We ran SCAN on Ge4TeSe3 in R3m (remark: doubtful: it includes the strain energy of another functional's geometry) and found that its ΔE_mix vs. R3m GeTe and R3m GeSe is 15.22 meV/atom.